DFT results

Calculations on Rb2K2CdBi2 intermetallic in R-3m with DFT (LDA) (remark: doubtful: the gap is so narrow that the bands may be inverted) yield an electron effective mass m* of 0.15 mₑ. With SevenNet-0 (machine-learned potential), we obtain for Ta4IrMg3 intermetallic in Pmmm a lowest optical phonon frequency at Γ (imaginary shown as negative) of -64.09 cm⁻¹. Calculations on TlNiF3 in Pm-3m (on the lattice of TlPdF3) with DFT-r2SCAN yield a bulk modulus K of 46 GPa. With r2SCAN+rVV10, we obtain for CdI2O2Pb2 in C2/m a cell parameter a of 12.54 angstrom, a b of 4.020 angstrom, a length of lattice vector c of 8.349 angstrom, a volumetric mass density of 7.592 g/cm^3, a mean distance to the closest neighbouring atom of 2.462 angstrom and a ∠(a, c) of the conventional cell of 122.3 degrees. Calculations on MnPtCoGe in F-43m with DFT-r2SCAN yield an atomic volume of 14 Å3/atom. With DFT-r2SCAN, we obtain for CaO (calcia) in P6_3/mmc an electron effective mass m* of 0.83 mₑ. In experiments on CaO (phase not stated), the electron mass is 0.5 m_e (700 K, Hall mobility). With HSE06+D3, we obtain for C2H6Cl2STe in P2_1 (constrained to the C2H6Cl2SSe lattice) a mean distance to the closest neighbouring atom of 1.503 angstrom and an avg. NN distance at the Te site (3 neighbors) of 2.544 angstrom. With r2SCAN+D3(BJ), we obtain for C6H10O6 in C2 (6 GPa) a calculated minimum direct band gap of 4.407 eV. With DFT-PBEsol, we obtain for HfZnBi intermetallic in I4/mmm a density of states within about 0.2 eV of the Fermi energy of 0.448 states/eV per atom. Calculations on InAuSb (indium gold antimonide) in F-43m with DFT (LDA) yield a formation energy per atom of 0.0 eV atom⁻¹. Calculations on ordered CoSi1.5Ge0.5 in Pn-3m with DFT-r2SCAN yield a cell parameter a of 5.378 angstrom, a volumetric mass density of 5.867 g/cm^3 and a mean distance to the closest neighbouring atom of 2.329 angstrom. Calculations on BiTeS in C2/m (+2% biaxial strain in the (001) plane, other dimensions held) with DFT-PBEsol yield a mean distance to the closest neighbouring atom of 2.751 angstrom, a shortest S–X distance (X in the first shell) of 2.675 angstrom and a longest S bond length in the first coordination shell of 3.013 angstrom.